ZrS3 [P21/m], +3% uniaxial strain along [010]
functional: rVV10
lowest zone-centre optic mode frequency (negative when imaginary): 74.48 1/cm

cubic Ba₂ZnSbO₆ [Fm3̄m, cubic], on the lattice of Ba2MgSbO6
functional: vdW-DF2
calculated band gap: 0.00 eV

orthorhombic GaAsO₄ [Cmmm, orthorhombic], on the lattice of AlAsO4
functional: MS2
calculated smallest valence-to-conduction band gap at the same k-point: 1.959 eV

tetragonal In₃PAs₂ [I4̄m2, tetragonal]
functional: PBEsol+D3(BJ)
average volume per atom: 26.4 Å^3/atom

cubic Ti₄Pt₄Si₃Ge [P4̄3m, cubic]
functional: GGA-PBEsol
enthalpy of formation: -0.97 eV/atom

hexagonal HfZrGa [P6₃/mmc, hexagonal]
functional: DFT-LDA
electronic DOS in a window of about ±0.2 eV centered on the Fermi energy: 0.900 states/eV per atom

Heusler FeCo₂Ge [Fm3̄m, cubic], -0.8% uniaxial strain along [111]
functional: PBEsol+DMFT
maximum PM-phase persistent d-shell moment: 2.568 Bohr magnetons
max. instantaneous d moment: 2.757 Bohr magnetons

orthorhombic Ta₃Mn [Cmmm, orthorhombic]
functional: HSE06 hybrid DFT
lowest zone-centre optic mode frequency (negative when imaginary): 77.99 1/cm

hexagonal VSi₂ [P6₂22, hexagonal], on the lattice of HfSi2
functional: HISS
remark: without LO-TO splitting
highest phonon wavenumber at q = 0 (without LO–TO splitting): 307 1/cm

hexagonal RuB [P6₃/mmc, hexagonal]
functional: GGA-PBEsol
basal-plane resistivity scaling figure of merit (ρ0λ): 8.026 10⁻¹⁶ Ω m²
ρ0λ along c: 44.36 10⁻¹⁶ Ω m²
relative total energy (P6̄m2 phase taken as zero): 76.75 meV/atom

rhombohedral Mg₂Hg₂ZnS₅ [R3m, rhombohedral]
functional: PET-OMat-S (machine-learned potential)
lowest zone-centre optic mode frequency (negative when imaginary): 22.46 1/cm
orientation-averaged phonon thermal conductivity at 300 K: 2.800 W/m·K
phonon thermal conductivity perpendicular to the c-axis at 300 K: 3.542 W/m·K
c-axis lattice thermal conductivity at 300 K: 1.315 W/m·K
isotropic average of the lattice thermal conductivity tensor at 300 K in the absence of isotopic disorder: 2.850 W/m·K

orthorhombic Ba₂Mg₂CuAg [Imma, orthorhombic]
functional: rVV10
electronic DOS in a window of about ±0.4 eV centered on the Fermi energy: 0.749 states/eV per atom

tetragonal AgMgSbO₄ [I4̄, tetragonal]
functional: TM
remark: doubtful
harmonic average of the effective mass of holes over crystal directions: 4.660 m_e

SrNiSi2 [R-3m]
functional: optB86b-vdW
average volume per atom: 18.9 Å^3/atom

rhombohedral LaFClI [R3m, rhombohedral], +0.75% biaxial strain in the (0001) plane
functional: PET-MAD-S 1.6+D3(BJ) (machine-learned potential)
remark: without LO-TO splitting
highest phonon wavenumber at q = 0 (without LO–TO splitting): 287 1/cm

HfW3C2As2 [P3m1], on the lattice of HfTa3C2As2
functional: HSE06 hybrid DFT
electronic DOS in a window of about ±0.2 eV centered on the Fermi energy: 0.393 states/eV per atom